Computed values

* gaseous Ge(iPr)Cl3, name: trichloro(isopropyl)germane: ωB97X-D3(BJ) Ge-C distance (center to ligand) 1.936 Å, Ge-Cl distance (center to ligand) 2.133 Å, smallest C-Ge-Cl angle 111 degrees, largest C-Ge-Cl angle 112 degrees, Cl-Ge-Cl angle 107 degrees